Formula  Symmetry  Case  Method  Remark  Result
alpha-quartz O₂Si  P3₂21  pair made of a substitutional Ge impurity at the Si site and the O self-interstitial, charge -1, spin 1/2, about C1 symmetry, nucleus: O with 2 Si at 1.60 to 1.61 Å, 2.76 Å from the atom with the most spin  HSE  -  ¹⁷O isotropic hyperfine coupling constant -5.04 MHz; anisotropic part b of the ¹⁷O hyperfine interaction (A∥ = a_iso + 2b) -1.48 MHz; quadrupolar coupling constant χ of oxygen-17 -5.69 MHz; η_EFG 0.06; N↑ − N↓ in the atom's Voronoi cell 0.008 electrons; s-orbital spin population in the atom's PAW sphere 0.001 electrons
m-HfO₂  -  substitutional As impurity at the Hf site, charge 0, spin 1/2, about C1 symmetry, nucleus: O with 1 As at 1.80 Å and 2 Hf at 2.16 to 2.21 Å, 1.8 Å from the atom with the most spin  PBEsol on HSE06 geometries  this charge is never the stable one  ¹⁷O isotropic hyperfine coupling constant -38.8 MHz; anisotropic part b of the ¹⁷O hyperfine interaction (A∥ = a_iso + 2b) -14.8 MHz; quadrupolar coupling constant χ of oxygen-17 -6.57 MHz; N↑ − N↓ in the atom's Voronoi cell 0.090 electrons
alpha-Al2O3  R-3c  Sb on Al's site, charge -1, spin 1/2, about C3 symmetry, nucleus: O with 3 Al at 1.80 to 1.90 Å, 2.61 Å from the atom with the most spin, mean of 3 alike  HSE  -  ¹⁷O isotropic hyperfine coupling constant -48.1 MHz; anisotropic part b of the ¹⁷O hyperfine interaction (A∥ = a_iso + 2b) -7.24 MHz; quadrupolar coupling constant χ of oxygen-17 2.96 MHz; η_EFG 0.76; N↑ − N↓ in the atom's Voronoi cell 0.058 electrons; s-orbital spin population in the atom's PAW sphere 0.005 electrons
ordered Hf₀.₅Zr₀.₅O₂  Pc  pair made of a substitutional Al impurity at the Hf site and an O vacancy defect, polar orthorhombic phase, Hf and Zr in alternate (001) planes, charge 0, spin 1/2, on the O site with 2 Hf and 2 Zr at a mean 2.19 Å, about C1 symmetry, nucleus: O with 1 Al at 2.01 Å, 2 Zr at 2.19 to 2.46 Å and 1 Hf at 2.21 Å, 2.21 Å from the atom with the most spin  HSE  -  ¹⁷O isotropic hyperfine coupling constant -8.12 MHz; anisotropic part b of the ¹⁷O hyperfine interaction (A∥ = a_iso + 2b) -2.14 MHz; quadrupolar coupling constant χ of oxygen-17 -1.25 MHz; η_EFG 0.16; N↑ − N↓ in the atom's Voronoi cell 0.035 electrons; s-orbital spin population in the atom's PAW sphere 0.001 electrons